Crystal; System; Theory; Remark; Thermochemical threshold energy at 0 K [eV]
gas-phase dissociative electron attachment e⁻ + SnCl3(hfac) → SnCl3⁻ + hfac; hfac: hexafluoroacetylacetonato; B2GP-PLYP-D3(BJ)//ωB97X-D3(BJ); not checked against measurements; -0.91